Simulation summary

| compound | symmetry | system | functional | density of states within about 0.4 eV of the Fermi level [states/eV per atom] |
|---|---|---|---|---|
| Nb4Ta3C3N4 | P3m1 | S_{N} center (site 3 of 4), 25% S | HSE06 | 0.309 |